compound, symmetry, case, method, remark, result
zircon-type HfSiO4, No. 141, "interstitial Ga diffusion, charge state +3", hybrid DFT (HSE06), -, migration barrier along [0 0 1] 0.33 eV
CsErS2, No. 194, "interstitial S diffusion, path: the easiest", r2SCAN+rVV10 on a learned potential's paths, -, barrier height for migration 0.39 eV
3C-SiC, -, "interstitial N diffusion, charge state 0, unpaired electrons: 1", RPA+ on r2SCAN's orbitals, "r2SCAN's gap at that k-point is only 0.27 eV in one structure, and the RPA is unsure at small gaps; r2SCAN's own value at that k-point differs by 0.58 eV from that with the cell's usual sampling, so the defect's levels disperse or its state differs; The program warned of lost_moment; this method missed its lab check", 3D migration barrier 2.03 eV
GaP, -, "interstitial Li diffusion, charge state +1", hybrid DFT (HSE06), -, 3D migration barrier 0.65 eV
α-quartz SiO2, -, "interstitial H diffusion, charge state -1", CCSD(T) embedded in RPA+, this method missed its lab check, migration barrier along [0 0 1] 0.33 eV
Nb3Se4, No. 176, "interstitial Se diffusion, path: the easiest", r2SCAN on a learned potential's paths, -, barrier height for migration 0.20 eV
GaAs, -, "interstitial H diffusion, charge state +1", DFT (r2SCAN), -, 3D migration barrier 0.67 eV
cuprite Cu2O, No. 224, "interstitial Fe diffusion, charge state +1, unpaired electrons: 3", hybrid DFT (HSE06), "The search reached its limit of time before it had tried every likely hop, so a lower path is likelier than usual; The lowest form's or the saddle's largest moves, in the smaller cell and then in HSE06, add up to over 0.8 Å, so HSE06's value is less sure", 3D migration barrier 0.82 eV